DFT results

* half-Heusler lithium zinc phosphide: PBE0 theoretical min. direct gap 3.126 eV